Simulation summary

At the r2SCAN+D3(BJ) level, rhombohedral ordered GaSe$_{0.5}$S$_{0.5}$ in R$\bar{3}$m shows a computed largest energy gap near the Fermi level of 1.488 eV and a computed E$_{LUMO}$ − E$_{HOMO}$ of 1.488 eV.